Si (elemental silicon), silicon interstitial (Si(i)), charge +1, spin 1/2, about C3v symmetry, nucleus: Si with 4 Si at 2.35 to 2.38 Å, 3.06 Å from the atom with the most spin, mean of 3 alike by HSE (remark: this charge is never the stable one; the isotropic part lacks core polarization) -> ²⁹Si Fermi contact term -17.8 MHz, anisotropic HF interaction constant b for ²⁹Si (defined by A∥ = a + 2b) -1.58 MHz